First-principles data

Task: estimate the r²SCAN result for the (100) surface of TaWMoSi6 (space group Fmm2) (6.8 Å film).
Answer: average distance from each atom to its closest neighbor 2.547 angstrom, separation of the film's two opposite outermost atomic planes 4.681 angstrom and shortest interatomic distance d_min 2.487 angstrom

Q: What does PBE+D3(BJ) give for a two-dimensional crystal of gray arsenic (1L)?
A: The ionization potential (IP) is 5.26 eV.

Task: estimate the PBE+D3(BJ) result for the I(Se) defect (site 4 of 4) in TaSSe (space group #156) (1/12 substitution) (remark: doubtful).
Answer: DOS within ~0.4 eV of E_F 0.612 states/eV per atom

Q: What does PBEsol give for lithium nickel dioxide (LiNiO2) (space group #141)?
A: The DOS within ~0.2 eV of E_F is 0.318 states/eV per atom.

Q: What does r²SCAN give for HfZr3O8 (space group #25)?
A: The a is 3.593 angstrom, the lattice constant b is 7.183 angstrom and the c lattice constant is 5.212 angstrom.

Q: What does PBEsol give for the ThCr2Si2-type SrCo2P2(101) surface (slab thickness = 10.6 Å)?
A: The average distance from each atom to its closest neighbor is 2.338 angstrom, the separation of the film's two opposite outermost atomic planes is 9.615 angstrom and the shortest interatomic distance d_min is 2.099 angstrom.

Task: estimate the BLYP result for the La(i)^{0} defect in LaPt2Si2 (space group #139) (supercell size: 25 atoms).
Answer: DOS within ~0.4 eV of E_F 0.365 states/eV per atom

Q: What does WC give for the Al(Li) defect (site 6 of 6) in Li6CdTl5 (space group #156) (4.17% Al doping)?
A: The DOS within ~0.4 eV of E_F is 0.342 states/eV per atom.